Simulation summary

crystal  space group  method  bulk modulus [GPa]
orthorhombic Cs2MoO4  -  r²SCAN+rVV10  26
tetragonal Mn6FeZnN2  P4/mmm  DFT-r2SCAN  124
Ag8Cd3ZnSi4Te8Se8  C2  r²SCAN+rVV10  47
orthorhombic LaFeNi8Ge4  Fmm2  DFT-r2SCAN  160